Relaxed structures from a DFT study of Fe on B's site at the As core of the 30° Shockley partial in BAs (F-43m)

They can include metastable forms and reference structures, such as a clean host or a free molecule. Learned potentials proposed many of the starting structures, and made any amorphous part.

The defect in the dipole's cell (As288B287Fe, charge -3, net moment 2 μB), relaxed in r2SCAN:
576
Lattice="18.0959 -16.6167 0.8433 17.1672 16.6167 -0.6945 0 0 13.5337" pbc="T T T"
As 10.549 7.94 -0.281
B 12.524 8.631 -0.177
B 24.257 8.638 -0.197
As 12.543 10.715 -0.15
B 20.442 3.109 -0.052
As 14.514 5.163 -0.131
As 20.396 5.177 -0.094
B 16.473 5.857 -0.1
B 22.335 5.876 -0.133
As 16.459 7.93 -0.107
As 22.317 7.937 -0.137
B 18.414 8.62 -0.096
As 18.421 10.692 -0.066
B 14.519 11.395 -0.082
B 20.37 11.379 -0.078
As 18.507 2.411 -0.031
As 14.567 13.47 -0.01
As 20.39 13.451 -0.012
B 16.538 14.165 0.022
B 22.657 -2.406 0.216
B 10.951 -2.503 0.267
B 9.052 -5.308 0.428
As 9.047 -3.287 0.446
As 26.688 -3.017 0.418
As 7.087 -5.937 0.52
B 26.683 -5.129 0.464
B 5.156 -2.476 0.65
B 28.707 -2.374 0.775
As 5.14 -0.371 0.835
B 3.274 0.351 0.881
As 34.751 -0.357 0.989
B 32.842 0.351 1.028
As 3.53 2.433 1.022
B 5.543 3.109 1.09
As 28.853 -0.295 1.16
As 5.591 5.187 1.158
B 29.114 3.185 1.303
As 29.14 5.233 1.332
B 7.578 5.86 1.301
As 9.632 2.328 1.433
B 9.565 8.658 1.377
As 27.18 2.525 1.491
B 11.59 3.068 1.526
As 11.554 5.151 1.469
As 23.321 5.196 1.545
B 13.52 5.855 1.541
B 25.252 5.915 1.451
As 13.512 7.935 1.531
As 25.242 7.961 1.463
As 15.565 2.403 1.635
As 21.434 2.422 1.641
B 17.511 3.099 1.644
B 23.359 3.13 1.583
As 17.465 5.17 1.601
B 19.413 5.863 1.598
As 19.394 7.93 1.592
B 15.477 8.624 1.581
B 21.34 8.621 1.567
As 15.491 10.7 1.612
As 21.341 10.683 1.594
B 17.453 11.39 1.636
As 19.604 -0.349 1.749
B 9.894 0.265 1.745
B 15.676 0.33 1.739
B 21.534 0.351 1.722
As 17.491 13.464 1.704
B 19.442 14.162 1.705
As 13.744 -0.369 1.752
As 25.4 -0.292 1.75
As 15.787 -14.176 1.86
B 17.744 -13.476 1.853
As 17.798 -11.405 1.91
B 19.761 -10.714 1.926
As 19.781 -8.639 1.947
B 15.87 -7.948 1.946
As 15.855 -5.88 1.93
B 17.802 -5.187 1.917
As 11.92 -3.169 1.944
As 17.756 -3.116 1.863
B 13.841 -2.442 1.871
B 19.7 -2.421 1.861
As 8.053 -0.585 1.863
B 13.917 -10.701 1.963
As 13.923 -8.64 1.98
B 21.746 -7.949 1.988
As 21.739 -5.871 1.968
B 11.958 -5.228 1.995
B 23.702 -5.17 2.028
As 23.668 -3.091 1.958
B 25.62 -2.355 2.017
As 25.691 -8.661 2.129
B 10.03 -7.988 2.088
As 10.023 -5.945 2.102
B 8.07 -2.594 2.144
As 27.677 -5.857 2.201
B 6.116 -5.254 2.239
B 27.167 0.572 2.176
As 6.123 -3.201 2.288
B 29.663 -5.195 2.374
As 29.704 -3.114 2.452
B 31.707 -2.442 2.534
As 2.334 -0.359 2.543
B 6.295 0.304 2.475
B 0.429 0.347 2.574
As 31.899 -0.357 2.708
B 30.024 0.348 2.785
As 6.546 2.376 2.774
As 30.079 2.451 2.935
B 8.582 3.013 3.048
As 8.575 5.127 3.029
B 28.169 5.927 3.047
B 26.207 3.291 3.144
As 26.207 5.295 3.141
B 10.552 5.845 3.128
As 10.552 7.944 3.103
B 22.342 5.877 3.249
As 22.323 7.94 3.246
B 12.526 8.633 3.208
B 24.268 8.633 3.186
As 12.542 10.719 3.237
As 12.616 2.389 3.268
As 18.512 2.412 3.349
As 24.326 2.462 3.278
B 14.568 3.095 3.304
B 20.448 3.108 3.329
As 14.521 5.169 3.254
As 20.402 5.178 3.288
B 16.478 5.862 3.283
As 16.464 7.935 3.276
B 18.419 8.626 3.287
As 18.43 10.698 3.316
B 14.518 11.397 3.307
B 20.383 11.39 3.304
As 16.679 -0.354 3.443
B 12.759 0.317 3.428
B 18.614 0.34 3.431
B 24.363 0.371 3.387
As 14.563 13.473 3.383
As 20.418 13.464 3.363
B 16.536 14.166 3.415
As 18.692 -14.179 3.536
B 16.765 -2.426 3.54
As 10.836 -0.392 3.465
As 22.481 -0.334 3.45
B 14.847 -13.468 3.581
B 20.669 -13.479 3.562
As 14.882 -11.401 3.633
As 20.731 -11.406 3.621
B 16.832 -10.71 3.613
As 16.846 -8.64 3.632
B 18.8 -7.949 3.634
As 18.788 -5.877 3.618
B 14.873 -5.193 3.621
B 20.742 -5.185 3.638
As 14.828 -3.123 3.567
As 20.698 -3.113 3.579
B 10.932 -2.468 3.625
B 22.643 -2.404 3.603
B 22.71 -10.725 3.679
As 22.733 -8.641 3.697
B 12.95 -7.956 3.686
As 12.935 -5.898 3.674
As 11.005 -8.645 3.761
B 24.707 -7.948 3.786
As 24.712 -5.853 3.754
B 9.047 -5.253 3.808
B 26.688 -5.137 3.845
As 9.022 -3.201 3.823
As 26.702 -3.031 3.795
As 7.097 -5.928 3.904
B 5.2 -2.465 4.024
B 27.227 0.567 4
B 28.734 -2.392 4.137
As 5.307 -0.373 4.161
B 3.38 0.339 4.207
As 34.739 -0.357 4.408
As 28.982 -0.319 4.421
B 32.82 0.349 4.449
As 3.554 2.424 4.391
B 5.562 3.097 4.465
As 5.599 5.18 4.533
As 27.212 2.516 4.721
B 29.132 3.193 4.652
As 29.146 5.238 4.704
B 7.586 5.849 4.68
As 9.632 2.348 4.835
B 9.565 8.66 4.762
B 11.598 3.078 4.916
As 11.56 5.159 4.857
As 23.32 5.202 4.938
B 13.526 5.86 4.926
B 25.251 5.925 4.865
As 13.517 7.939 4.914
As 25.241 7.974 4.87
B 21.345 8.629 4.95
As 25.524 -0.277 5.009
As 15.577 2.409 5.02
As 21.431 2.425 5.032
B 17.52 3.103 5.027
B 23.354 3.135 4.974
As 17.471 5.174 4.984
B 19.417 5.868 4.979
As 19.399 7.936 4.974
B 15.483 8.627 4.964
As 15.499 10.702 4.994
As 21.35 10.693 4.977
B 17.463 11.394 5.019
As 13.761 -0.361 5.138
As 19.6 -0.348 5.146
B 9.831 0.297 5.103
B 15.69 0.336 5.116
B 21.519 0.351 5.126
As 17.511 13.467 5.084
B 19.473 14.165 5.084
B 17.743 -13.477 5.245
As 17.757 -3.117 5.245
B 19.699 -2.421 5.246
As 15.783 -14.176 5.255
As 17.797 -11.405 5.297
B 13.921 -10.701 5.341
B 19.76 -10.713 5.313
As 19.781 -8.637 5.332
B 15.872 -7.948 5.328
As 15.856 -5.88 5.312
As 21.743 -5.866 5.35
B 17.802 -5.187 5.299
As 11.912 -3.14 5.318
As 23.68 -3.077 5.335
B 13.842 -2.434 5.251
As 13.927 -8.643 5.361
B 21.747 -7.946 5.371
B 11.953 -5.209 5.369
B 23.707 -5.16 5.407
B 25.645 -2.342 5.38
As 25.694 -8.665 5.507
B 10.025 -7.964 5.474
As 10.015 -5.91 5.486
B 8.065 -2.527 5.546
As 27.674 -5.855 5.587
B 6.124 -5.237 5.623
As 6.141 -3.183 5.675
B 29.657 -5.188 5.763
As 29.692 -3.103 5.848
As 8.103 -0.524 5.764
B 31.687 -2.435 5.925
As 2.428 -0.358 5.903
B 0.503 0.345 5.942
B 6.295 0.326 5.867
As 31.798 -0.343 6.121
B 29.851 0.383 6.205
As 6.548 2.385 6.162
As 30.03 2.465 6.324
B 8.586 3.024 6.448
As 8.576 5.135 6.416
B 28.176 5.912 6.425
B 26.268 3.121 6.514
As 26.242 5.205 6.516
B 10.554 5.851 6.513
As 10.554 7.947 6.486
As 14.528 5.175 6.639
B 22.339 5.886 6.634
As 22.324 7.95 6.63
B 12.529 8.635 6.59
B 24.263 8.66 6.572
As 12.547 10.718 6.616
B 24.512 0.384 6.736
As 12.628 2.396 6.655
As 18.513 2.415 6.733
As 24.348 2.444 6.654
B 14.578 3.102 6.688
B 20.446 3.114 6.714
As 20.401 5.184 6.673
B 16.483 5.867 6.667
As 16.468 7.939 6.66
B 18.424 8.63 6.671
As 18.436 10.703 6.701
B 14.523 11.398 6.684
B 20.39 11.396 6.689
As 10.856 -0.365 6.808
As 16.692 -0.353 6.819
As 22.56 -0.334 6.812
B 12.789 0.325 6.815
B 18.612 0.342 6.81
As 14.572 13.473 6.756
As 20.432 13.469 6.752
B 16.546 14.167 6.787
As 18.715 -14.18 6.914
B 20.69 -13.484 6.938
As 14.831 -3.125 6.946
B 16.768 -2.426 6.92
B 14.824 -13.473 6.969
As 14.874 -11.403 7.018
As 20.74 -11.41 7
B 16.828 -10.711 6.997
As 16.845 -8.64 7.016
B 18.8 -7.948 7.018
As 12.935 -5.902 7.046
As 18.79 -5.875 7.001
B 14.874 -5.195 7.001
B 20.745 -5.182 7.021
As 20.704 -3.107 6.96
B 10.936 -2.449 7.006
B 22.657 -2.404 6.983
B 22.716 -10.727 7.058
As 11.002 -8.649 7.14
As 22.735 -8.641 7.076
B 12.95 -7.961 7.061
As 24.709 -5.848 7.133
B 24.706 -7.942 7.162
B 9.05 -5.23 7.213
B 26.683 -5.128 7.23
As 9.025 -3.175 7.225
As 26.687 -3.016 7.184
As 7.1 -5.906 7.293
B 5.218 -2.456 7.415
B 28.706 -2.373 7.542
As 5.345 -0.365 7.575
B 3.412 0.338 7.623
As 34.768 -0.355 7.753
B 32.853 0.351 7.794
As 3.563 2.428 7.78
As 28.85 -0.294 7.927
B 5.563 3.109 7.853
As 5.601 5.19 7.917
B 29.113 3.186 8.068
As 29.14 5.235 8.096
B 7.58 5.882 8.053
B 9.567 8.666 8.142
As 9.636 2.362 8.223
As 11.563 5.165 8.241
B 25.253 5.921 8.217
As 25.243 7.971 8.229
As 27.179 2.525 8.257
B 11.602 3.085 8.297
B 23.359 3.133 8.349
As 23.323 5.2 8.311
B 13.528 5.865 8.31
As 13.517 7.943 8.298
B 15.483 8.631 8.347
B 21.348 8.634 8.335
As 15.582 2.411 8.405
As 21.435 2.424 8.408
B 17.523 3.107 8.412
As 17.473 5.177 8.369
B 19.419 5.87 8.365
As 19.402 7.939 8.359
As 15.497 10.706 8.377
As 21.355 10.7 8.363
B 17.46 11.395 8.401
As 13.819 -0.359 8.501
As 19.605 -0.348 8.515
As 25.398 -0.292 8.517
B 9.88 0.299 8.465
B 15.726 0.337 8.488
B 21.535 0.352 8.488
As 17.503 13.47 8.466
B 19.462 14.165 8.465
As 15.791 -14.175 8.627
B 17.75 -13.476 8.618
As 17.758 -3.115 8.627
B 13.855 -2.436 8.63
B 19.701 -2.42 8.626
As 17.8 -11.405 8.676
B 13.917 -10.7 8.728
B 19.763 -10.714 8.692
As 13.924 -8.639 8.743
As 19.782 -8.639 8.713
B 15.87 -7.947 8.711
As 15.856 -5.879 8.694
As 21.74 -5.871 8.734
B 11.964 -5.224 8.739
B 17.802 -5.186 8.682
As 11.93 -3.163 8.685
As 23.667 -3.091 8.725
B 21.747 -7.95 8.753
B 23.701 -5.17 8.793
B 25.619 -2.355 8.784
As 25.691 -8.648 8.882
B 10.028 -7.968 8.855
As 10.021 -5.916 8.869
B 27.165 0.572 8.942
As 27.678 -5.852 8.966
B 6.133 -5.224 9.014
B 8.093 -2.481 8.99
B 29.664 -5.192 9.139
As 6.16 -3.163 9.073
As 29.706 -3.112 9.218
B 31.708 -2.441 9.298
As 2.393 -0.357 9.284
B 0.468 0.346 9.324
B 6.353 0.328 9.31
As 8.236 -0.467 9.467
As 31.899 -0.355 9.469
B 30.024 0.349 9.547
As 6.552 2.407 9.552
As 30.08 2.452 9.699
B 8.574 3.105 9.807
As 8.566 5.174 9.774
B 28.17 5.926 9.809
B 26.207 3.291 9.909
As 26.208 5.295 9.905
B 10.55 5.862 9.892
As 10.555 7.954 9.869
As 12.627 2.397 10.036
As 24.325 2.462 10.045
As 14.526 5.176 10.022
B 22.343 5.878 10.016
As 16.465 7.938 10.043
As 22.324 7.941 10.013
B 12.528 8.64 9.975
B 24.27 8.635 9.954
As 12.544 10.723 10.003
As 11.029 -0.401 10.078
As 18.515 2.413 10.119
B 14.573 3.105 10.072
B 20.45 3.109 10.098
As 20.403 5.179 10.056
B 16.481 5.866 10.051
B 18.419 8.627 10.054
As 18.429 10.699 10.082
B 14.52 11.4 10.072
B 20.38 11.389 10.071
As 14.565 13.475 10.146
As 20.413 13.463 10.133
As 16.689 -0.353 10.213
As 22.478 -0.335 10.219
B 12.879 0.332 10.162
B 18.62 0.341 10.201
B 24.361 0.371 10.155
B 16.538 14.167 10.175
As 18.704 -14.179 10.296
B 14.848 -13.466 10.346
B 20.682 -13.482 10.32
As 14.833 -3.124 10.332
As 20.697 -3.113 10.346
B 16.769 -2.426 10.306
As 14.882 -11.399 10.399
As 20.737 -11.408 10.383
B 16.833 -10.709 10.378
B 22.714 -10.725 10.442
As 16.846 -8.638 10.398
B 12.951 -7.952 10.447
B 18.8 -7.948 10.4
As 12.937 -5.893 10.431
As 18.788 -5.876 10.384
B 14.876 -5.192 10.385
B 20.742 -5.185 10.405
B 10.982 -2.473 10.374
B 22.643 -2.405 10.37
As 11.007 -8.646 10.521
As 22.735 -8.641 10.461
B 24.708 -7.948 10.55
As 24.713 -5.853 10.52
B 9.054 -5.245 10.601
B 26.689 -5.136 10.611
As 9.045 -3.188 10.631
As 26.702 -3.031 10.562
As 7.101 -5.924 10.675
B 5.191 -2.466 10.797
B 27.226 0.567 10.766
B 28.734 -2.391 10.903
As 5.277 -0.37 10.945
B 3.368 0.342 10.991
As 34.746 -0.355 11.157
As 28.982 -0.318 11.186
B 32.824 0.349 11.204
As 3.551 2.429 11.161
B 5.552 3.11 11.235
As 5.597 5.188 11.304
B 29.133 3.193 11.416
B 7.582 5.859 11.445
As 9.559 2.382 11.528
As 27.212 2.516 11.487
As 29.147 5.237 11.468
B 9.565 8.662 11.529
Fe 9.519 0.03 11.649
As 11.552 5.152 11.618
B 25.251 5.919 11.63
As 25.242 7.966 11.634
B 11.553 3.069 11.664
B 23.353 3.132 11.741
As 23.319 5.199 11.704
B 13.518 5.861 11.692
B 19.412 5.861 11.747
As 13.514 7.938 11.681
As 19.391 7.927 11.741
B 15.48 8.626 11.73
B 21.335 8.614 11.717
As 21.331 10.673 11.745
As 25.523 -0.278 11.776
As 15.572 2.405 11.789
As 21.43 2.423 11.8
B 17.516 3.1 11.796
As 17.467 5.17 11.752
As 15.495 10.7 11.76
B 17.457 11.39 11.784
As 17.498 13.464 11.849
B 19.452 14.162 11.849
As 13.773 -0.366 11.907
As 19.595 -0.349 11.919
B 15.695 0.332 11.893
B 21.516 0.35 11.897
As 15.784 -14.175 12.017
B 17.745 -13.477 12.006
As 17.755 -3.116 12.014
B 13.854 -2.44 12.019
B 19.697 -2.422 12.014
As 17.798 -11.404 12.061
B 13.921 -10.697 12.107
B 19.762 -10.713 12.076
As 13.926 -8.638 12.127
As 19.782 -8.638 12.097
B 15.871 -7.946 12.095
B 21.748 -7.947 12.137
As 15.855 -5.879 12.08
As 21.743 -5.867 12.117
B 11.961 -5.217 12.134
B 17.801 -5.187 12.067
As 11.93 -3.151 12.084
As 23.681 -3.08 12.103
B 25.645 -2.343 12.147
B 10.033 -7.987 12.237
As 10.03 -5.944 12.246
B 23.708 -5.164 12.175
As 25.693 -8.661 12.276
As 27.674 -5.854 12.354
B 6.098 -5.271 12.391
B 8.007 -2.578 12.396
B 29.657 -5.188 12.529
As 6.095 -3.227 12.454
As 29.692 -3.103 12.614
B 31.688 -2.434 12.69
As 2.378 -0.359 12.667
B 0.471 0.347 12.703
B 6.089 0.319 12.723
As 7.84 -0.588 12.907
As 31.8 -0.343 12.883
As 6.505 2.38 12.941
B 29.852 0.383 12.968
As 30.03 2.465 13.089
B 8.563 3.026 13.18
As 8.558 5.13 13.188
B 28.179 5.905 13.192
B 26.269 3.119 13.281
As 26.243 5.202 13.282
B 10.542 5.84 13.277
As 12.589 2.372 13.404
As 24.348 2.443 13.421
B 14.55 3.086 13.449
B 24.513 0.383 13.504
As 10.823 -0.453 13.572
As 16.674 -0.355 13.602
As 22.56 -0.336 13.58
B 12.74 0.294 13.568
B 18.6 0.339 13.588
As 18.705 -14.178 13.68
B 14.824 -13.473 13.733
B 20.678 -13.48 13.704
As 14.83 -3.125 13.719
As 20.704 -3.108 13.728
B 16.764 -2.428 13.693
As 14.873 -11.402 13.784
As 20.736 -11.407 13.767
B 16.828 -10.712 13.763
B 22.713 -10.724 13.827
As 16.844 -8.639 13.782
As 22.734 -8.641 13.846
B 12.949 -7.959 13.833
B 18.8 -7.948 13.784
As 12.934 -5.897 13.821
As 18.789 -5.875 13.768
B 14.874 -5.195 13.772
B 20.745 -5.182 13.788
As 11.006 -8.66 13.907
B 24.707 -7.948 13.936
As 24.71 -5.852 13.905
